First-principles data

Compound & System & Functional & Remark & Result \\
\hline
Si in place of Ir at the IrAl(110) / TaN(0001) (WC-type, Ta-terminated) coincidence interface & 1 solute per 1.14 nm², 9:16 surface unit cell match, twist angle 5.9°, TaN strain -0.4% and -4.2% & RPBE & the same calculation in r2SCAN missed its lab check; an idealized interface, with no sites tried inside the TaN; the conductor would break within itself first & ΔW$_{sep}$ per solute atom (Rice-Wang), solute on the TaN fracture surface, negative for embrittlement -0.87 eV \\
Si_Ti substitutional defect at the Σ5 (310)[001] STGB in B1-type TiN & solute coverage of one atom per 0.57 nm² & r²SCAN & not checked against measurements & Rice-Wang change in work of separation per solute atom, solute at its most stable site on either fracture surface (negative if embrittling) -0.74 eV; segregation-induced change in ideal work of fracture per unit area, solute at its most stable site on either fracture surface -0.21 J/m^2; surface segregation energy from a substitutional site in bulk TiN, solute at its most stable site on either fracture surface (negative if bound) -1.20 eV \\
C substitution for Si at the Si-terminated CoSi$_2$(111) ∥ N-terminated wurtzite AlN(000$\bar{1}$) CSL interface & 1 solute per 1.10 nm², 9:13 surface unit cell match, twist angle 13.9°, AlN strain 0.7% and 0.7% & r²SCAN & this method missed its lab check; an idealized interface, with no sites tried inside the AlN; may depend strongly on the coverage; the conductor would break within itself first & ΔW$_{sep}$ per solute atom (Rice-Wang), solute on the CoSi$_2$ fracture surface, negative for embrittlement -0.04 eV; ΔW$_{sep}$ (solute on the CoSi$_2$ fracture surface) -0.01 J/m^2 \\
interfacial Mo in the Rh(111)/N-TaN(0001) coincidence interface (N-terminated TaN, WC structure type) & 1 solute per 1.00 nm², 16:13 surface unit cell match, twist angle 13.9°, TaN strain 1.5% and 1.5% & r²SCAN & this method missed its lab check; an idealized interface, with no sites tried inside the TaN; the host has moments that may be an artifact; the fracture surfaces are metastable & solute-induced change in the work of separation per solute atom in the Rice-Wang model, solute on the Rh side after fracture (negative = embrittling) 0.03 eV; change in the Griffith work of interfacial separation due to the solute (solute on the Rh fracture surface) 0.00 J/m^2 \\
Cu substituting for Al at the Σ5 (210)[001] symmetric tilt grain boundary in NiAl with the CsCl structure & solute coverage of one atom per 0.73 nm² & r²SCAN & not checked against measurements; the host has moments that may be an artifact & Rice-Wang change in work of separation per solute atom, solute left in its as-cleaved position (negative if embrittling) 0.35 eV; W$_{sep}$(segregated) − W$_{sep}$(clean), as-cleaved solute position 0.08 J/m^2; surface segregation energy from a substitutional site in bulk NiAl, solute left at its as-cleaved site (negative if bound) 0.22 eV \\
Li at the Cu(111)/TiN(111) coincidence interface with N-terminated TiN & 1 solute per 0.66 nm², 4:3 surface unit cell match, twist angle 30°, TiN strain -2.4% and -2.4% & RPBE & the same calculation in r2SCAN missed its lab check; an idealized interface, with no sites tried inside the TiN & solute-induced change in the work of separation per solute atom in the Rice-Wang model, solute on the Cu side after fracture (negative = embrittling) 0.73 eV \\
W_Al at the Al$_3$Sc(111)//Ti(0001) CSL interface & one impurity atom per 0.87 nm², near-coincidence match of 1:4 surface cells, in-plane rotation 0°, misfit accommodated by straining the titanium -1.6% and -1.6% & RPBE & the same calculation in r2SCAN missed its lab check; an idealized interface, with no sites tried inside the Ti; the conductor would break within itself first & solute-induced change in the work of separation per solute atom in the Rice-Wang model, solute on the Ti side after fracture (negative = embrittling) 2.25 eV \\
P_Al substitutional defect at the coincidence-site interface of RuAl(110) and TiN(111) with N termination of TiN & 1 solute per 1.64 nm², 13:21 surface unit cell match, twist angle 11.3°, TiN strain 1.7% and -1.2% & r²SCAN & this method missed its lab check; an idealized interface, with no sites tried inside the TiN; the host has moments that may be an artifact & ΔW$_{sep}$ per solute atom (Rice-Wang), solute on the RuAl fracture surface, negative for embrittlement -0.68 eV; ΔW$_{sep}$ (solute on the RuAl fracture surface) -0.07 J/m^2 \\
Mg at the Ru(0001)/TiN(111) coincidence interface with N-terminated TiN & 1 solute per 1.01 nm², 16:13 surface unit cell match, twist angle 13.9°, TiN strain 0.3% and 0.3% & r²SCAN & this method missed its lab check; an idealized interface, with no sites tried inside the TiN & solute-induced change in the work of separation per solute atom in the Rice-Wang model, solute on the Ru side after fracture (negative = embrittling) 0.46 eV; change in the Griffith work of interfacial separation due to the solute (solute on the Ru fracture surface) 0.07 J/m^2 \\
Ti→P substitution at the coincident-site-lattice interface of C54 TiSi$_2$(001) and TaN(0001) (WC type, Ta-terminated) & one solute atom in 1.38 nm², cells matched 7:19 at the surfaces, in-plane twist 4.2°, TaN strains -1.2% and -1.8%, abc setting ordered shortest to longest & RPBE & the same calculation in r2SCAN missed its lab check; an idealized interface, with no sites tried inside the TaN; may depend strongly on the coverage; the conductor would break within itself first & ΔW$_{sep}$ per solute atom (Rice-Wang), solute on the TiSi$_2$ fracture surface, negative for embrittlement -0.98 eV \\
Sc solute atom in the [001]-tilt Σ5 (210) symmetric grain boundary of bcc Mo & solute coverage of one atom per 0.89 nm² & RPBE & only its sign in r2SCAN was checked against measurements & Rice-Wang change in work of separation per solute atom, solute at its most stable site on either fracture surface (negative if embrittling) -1.02 eV \\
O at the Cu(111)/Mo(110) coincidence interface & one impurity atom per 1.11 nm², near-coincidence match of 10:8 surface cells, in-plane rotation 5.3°, misfit accommodated by straining the molybdenum 0.3% and -1.7% & RPBE & the same calculation in r2SCAN missed its lab check; an idealized interface, with no sites tried inside the Mo; the conductor would break within itself first & solute-induced change in the work of separation per solute atom in the Rice-Wang model, solute on the Mo side after fracture (negative = embrittling) -2.58 eV \\
Si substituting for Hf at the ($\bar{1}$11) twin boundary in monoclinic HfO$_2$ & charge state 0, one solute atom per 1.32 nm² & GGA-PBEsol & not checked against measurements & Rice-Wang change in work of separation per solute atom, solute at its most stable site on either fracture surface (negative if embrittling) -0.02 eV \\
Mo_Ti at the (131) twin boundary in C54 TiSi$_2$ & one solute atom per 0.73 nm², Miller indices for the setting with short a, intermediate b and long c & GGA-PBEsol & not checked against measurements & Rice-Wang change in work of separation per solute atom, solute at its most stable site on either fracture surface (negative if embrittling) -0.13 eV \\
Mg at the Mo(110)/TiN(111) coincidence interface with N-terminated TiN & 1 solute per 0.98 nm², 14:13 surface unit cell match, twist angle 0.8°, TiN strain 0.2% and -2.7% & GGA-PBEsol & the same calculation in r2SCAN missed its lab check; an idealized interface, with no sites tried inside the TiN; the fracture surfaces are metastable & ΔW$_{sep}$ per solute atom (Rice-Wang), solute on the TiN fracture surface, negative for embrittlement -3.14 eV \\
grain-boundary P in fcc Cu, S11 (332)[1$\bar{1}$0] symmetric tilt boundary & solute coverage of one atom per 1.20 nm² & RPBE & only its sign in r2SCAN was checked against measurements & Rice-Wang change in work of separation per solute atom, solute at its most stable site on either fracture surface (negative if embrittling) -0.64 eV \\